Task: estimate the vdW-DF2 result for Zr(NEtMe)4 adsorbed on bare Ir(111) (coverage 0.63 × 10¹⁴ cm⁻², molecular state).
Answer: shortest bond length between an Zr atom of the adsorbate and an Ir atom of the surface 3.04 Å